DFT results

formula, space group, method, remark, computed lowest direct bandgap [eV]
MgPtMoO6, "P42nm, No. 102", DFT (r2SCAN), -, 0.94
MnScInAlO6, P3m1, hybrid DFT (HSE06), -, 2.86
Y2FeMoO6, R3, r²SCAN+U, -, 1.78
Li3BaHoO4, "Pnma, No. 62", DFT (r2SCAN), 4f levels left out, 3.93
MoSi2N4, R3m, hybrid DFT (HSE06), -, 2.60
Be6C2O3, "R-3c, No. 167", hybrid DFT (HSE06), -, 3.53
Li3RuO4, P2/c, hybrid DFT (HSE06), -, 2.84
Co2InAlO6, "Fdd2, No. 43", r²SCAN+U, -, 2.84